We ran transition-state theory on RPBE with r²SCAN+rVV10's prefactor on one adsorbed Ir atom at an A-type step (square microfacet) of Ir(111) with an alternating Ir–In step edge (remark: the same calculation in r2SCAN+rVV10 missed its lab check on barriers; the adatom is metastable, as it's lower once it enters or rearranges the surface; the added element's arrangement is assumed; the prefactor is assumed, and may be tenfold off) and found that its rate constant k(25 °C) per path for descent of the step by the exchange mechanism is 1.3e+10 s⁻¹, its rate constant k(100 °C) per path for descent of the step by the exchange mechanism is 3.6e+10 s⁻¹ and its rate constant k(250 °C) per path for descent of the step by the exchange mechanism is 1.2e+11 s⁻¹.

We ran transition-state theory on r²SCAN+rVV10 on stepped Mo(110) with a single Mo adatom and a close-packed step having In at every second edge position (remark: this method missed its lab check on barriers; the adatom is metastable, as it's lower once it enters or rearranges the surface; the slab's magnetism may be an artefact; the added element's arrangement is assumed; the prefactor is assumed, and may be tenfold off) and found that its rate constant k(25 °C) per path for descent of the step by the exchange mechanism is 15 s⁻¹, its rate constant k(100 °C) per path for descent of the step by the exchange mechanism is 2500 s⁻¹, its rate constant k(250 °C) per path for descent of the step by the exchange mechanism is 870000 s⁻¹ and its rate constant k(400 °C) per path for descent of the step by the exchange mechanism is 2.2e+07 s⁻¹.

We ran transition-state theory on r²SCAN+rVV10 on a single Cu adatom at a close-packed step, with Ge in every second site of its edge, of Cu(100) (remark: this method missed its lab check on barriers; the added element's arrangement is assumed; the prefactor is assumed, and may be tenfold off) and found that its rate constant k(25 °C) per path for descent of the step by the exchange mechanism is 2.5e+07 s⁻¹, its rate constant k(100 °C) per path for descent of the step by the exchange mechanism is 2.7e+08 s⁻¹, its rate constant k(250 °C) per path for descent of the step by the exchange mechanism is 4.2e+09 s⁻¹ and its rate constant k(400 °C) per path for descent of the step by the exchange mechanism is 1.9e+10 s⁻¹.

When a single Ru adatom at a B step (with a triangular microfacet), with Co in every third site of its edge, of Ru(0001) is calculated with transition-state theory on RPBE with PBEsol's prefactor (remark: the same calculation in r2SCAN+rVV10 missed its lab check on barriers; functionals disagree on its spin; the added element's arrangement is assumed; the prefactor is assumed, and may be tenfold off), the rate constant k(25 °C) per path for descent of the step by the exchange mechanism is 8.4e+06 s⁻¹, the rate constant k(100 °C) per path for descent of the step by the exchange mechanism is 1.1e+08 s⁻¹, the rate constant k(250 °C) per path for descent of the step by the exchange mechanism is 2.2e+09 s⁻¹ and the rate constant k(400 °C) per path for descent of the step by the exchange mechanism is 1.1e+10 s⁻¹.